* Eu2H2O (P-3m1): r2SCAN largest atomic moment 6.53 μB, magnetisation 2.22 T, size of the spin polarisation at Fermi level 100 %, lead of parallel spins over the best other order 32.8 meV per magnetic atom